Computed values

V3ZrS5Te3 (space group P3m1), cell parameters taken from Hf3ZrS5Te3 by r2SCAN+D3(BJ) → electronic density of states near the Fermi level (within about 0.4 eV) 0.606 states/eV per atom, spin polarization ratio near the Fermi energy 71.67 %, largest atomic spin magnetic moment 1.623 μB
Mn4Ru2AlGa5 (space group I4mm) by optB88-vdW (remark: not the ground state) → electronic density of states near the Fermi level (within about 0.4 eV) 0.763 states/eV per atom, spin polarization ratio near the Fermi energy -28.45 %, largest atomic spin magnetic moment 2.657 μB
FeCoGa2 (space group C2/m) by r2SCAN+rVV10 (remark: doubtful: it relaxed to a cell whose proportions differ from the given one's by over 8%) → electronic density of states near the Fermi level (within about 0.4 eV) 0.357 states/eV per atom, spin polarization ratio near the Fermi energy -9.38 %, largest atomic spin magnetic moment 2.138 μB
Co3NiSi8 (space group Pm-3m), (110) biaxial strain, ε∥ = +4.5%, ε⊥ = 0 by optB88-vdW → electronic density of states near the Fermi level (within about 0.4 eV) 0.366 states/eV per atom, strain energy 52.35 meV per atom, mean in-plane stress σ∥ (positive = tensile) 12.24 GPa
Nb3WO8 (space group Pm-3m), +2.4% [111] uniaxial strain, lateral dimensions fixed by r2SCAN+SOC → electronic density of states near the Fermi level (within about 0.4 eV) 1.108 states/eV per atom, strain energy 6.235 meV per atom, σ_uniaxial (tensile > 0) 8.296 GPa
Ta4NiIr7 (space group C2/m) by r2SCAN → electronic density of states near the Fermi level (within about 0.4 eV) 0.538 states/eV per atom
SrIrCd2 (space group Cm) by HSE06 → electronic density of states near the Fermi level (within about 0.4 eV) 0.427 states/eV per atom
indium phosphide (InP) (space group P63/mmc) by SCAN → electronic density of states near the Fermi level (within about 0.4 eV) 0.330 states/eV per atom
Ti3Ta2NbW3Al3 (space group Cmm2) by HSE06 → electronic density of states near the Fermi level (within about 0.4 eV) 0.391 states/eV per atom, excess enthalpy over a mechanical mixture of P4mm TiNbWAl and P4mm TiTaWAl 0.133 meV per atom
Sr5CaMg2Ag4 (space group I4/mmm) by rev-vdW-DF2 → electronic density of states near the Fermi level (within about 0.4 eV) 0.740 states/eV per atom
FeSi2 (space group P4/mmm) by LAK → electronic density of states near the Fermi level (within about 0.4 eV) 0.367 states/eV per atom
BaAuSnGe2 (space group I4mm) by r2SCAN → electronic density of states near the Fermi level (within about 0.4 eV) 0.281 states/eV per atom, largest normal-mode wavenumber at the simulation cell's Brillouin-zone center 175.9 cm^-1, excess enthalpy over a mechanical mixture of I4mm BaAuSn3 and I4mm BaAuGe3 10.51 meV per atom
MgMnPt2 (space group Pmmm), +1.5% uniaxial deformation along [110] by r2SCAN → electronic density of states near the Fermi level (within about 0.4 eV) 0.276 states/eV per atom, largest normal-mode wavenumber at the simulation cell's Brillouin-zone center 299.9 cm^-1, largest atomic spin magnetic moment 4.218 μB, strain energy 1.434 meV per atom, σ_uniaxial (tensile > 0) 2.093 GPa
Mg4SrEr (space group I-4m2) by r2SCAN → electronic density of states near the Fermi level (within about 0.4 eV) 0.987 states/eV per atom, spin polarization ratio near the Fermi energy -29.50 %, largest atomic spin magnetic moment 2.647 μB, excess enthalpy over a mechanical mixture of Fd-3m Mg2Sr and Fd-3m Mg2Er 25.34 meV per atom
SrPdAgGe2 (space group F222) by r2SCAN → electronic density of states near the Fermi level (within about 0.4 eV) 0.424 states/eV per atom
Ti4WV3C4 (space group R3m) by PBEsol → electronic density of states near the Fermi level (within about 0.4 eV) 0.846 states/eV per atom
Ti3Nb3Al2C4 (space group P-3m1) by TM → electronic density of states near the Fermi level (within about 0.4 eV) 0.311 states/eV per atom
AlAu (space group P-3m1), 2:2 superlattice by r2SCAN → electronic density of states near the Fermi level (within about 0.4 eV) 0.337 states/eV per atom, Drude ħω_p (rms average over x, y and z) 7.496 eV, ωp (basal plane) 8.003 eV, bare c-axis plasma frequency ωp,c 6.364 eV, ρ × λ (directional average) 10.08 10⁻¹⁶ Ω m², ρλ figure of merit for basal-plane transport 8.526 10⁻¹⁶ Ω m²
LaZnIn2 (space group C2/m) by SOGGA → electronic density of states near the Fermi level (within about 0.4 eV) 0.492 states/eV per atom
MoRh (space group Cmmm) by rev-vdW-DF2 → electronic density of states near the Fermi level (within about 0.4 eV) 0.657 states/eV per atom
Pd6SnPb (space group Fm-3m) by TPSS → electronic density of states near the Fermi level (within about 0.4 eV) 0.434 states/eV per atom
Mg3Co4Si4 (space group I-43m) by HSE06 → electronic density of states near the Fermi level (within about 0.4 eV) 0.291 states/eV per atom
AgPS (space group Pnma), -2.4% isotropic strain within the (001) plane by SG4 → electronic density of states near the Fermi level (within about 0.4 eV) 0.061 states/eV per atom, strain energy 6.329 meV per atom, mean in-plane stress σ∥ (positive = tensile) -2.115 GPa
Al6N3PAs2 (space group P31m) by r2SCAN → electronic density of states near the Fermi level (within about 0.4 eV) 0.065 states/eV per atom
CaEuPdPtGe6 (space group Amm2) by PBEsol → electronic density of states near the Fermi level (within about 0.4 eV) 0.743 states/eV per atom, spin polarization ratio near the Fermi energy 56.79 %, polycrystalline shear modulus in the Voigt-Reuss-Hill approximation 28.91 GPa, Hill-averaged Young's modulus 78.41 GPa, largest normal-mode wavenumber at the simulation cell's Brillouin-zone center 254.1 cm^-1, largest atomic spin magnetic moment 6.756 μB
NbTi5C6 (space group P-3m1) by LDA → electronic density of states near the Fermi level (within about 0.4 eV) 0.228 states/eV per atom
La3YLu2Sb3Bi3 (space group Cm) by HSE06 → electronic density of states near the Fermi level (within about 0.4 eV) 0.105 states/eV per atom, excess enthalpy over a mechanical mixture of R3m LaYSbBi and R3m LaLuSbBi 0.736 meV per atom
Hf2Zr2GeSi (space group C2) by HSE06 → electronic density of states near the Fermi level (within about 0.4 eV) 0.366 states/eV per atom, largest normal-mode wavenumber at the simulation cell's Brillouin-zone center 329.7 cm^-1, excess enthalpy over a mechanical mixture of I422 Hf4GeSi and I422 Zr4GeSi 0.469 meV per atom
NiCu5 (space group C2/m) by PBEsol → electronic density of states near the Fermi level (within about 0.4 eV) 0.457 states/eV per atom
Zr2PS2 (space group C2/m) by HSE06+D3(BJ) → electronic density of states near the Fermi level (within about 0.4 eV) 0.263 states/eV per atom
Ba2MgCdAu4Zn4 (space group C2/m) by vdW-DF2 → electronic density of states near the Fermi level (within about 0.4 eV) 0.438 states/eV per atom
CaMg5Ge2O2 (space group Imm2) by HSE06 → electronic density of states near the Fermi level (within about 0.4 eV) 0.042 states/eV per atom, excess enthalpy over a mechanical mixture of Imma Ca3GeO and Imma Mg3GeO 30.64 meV per atom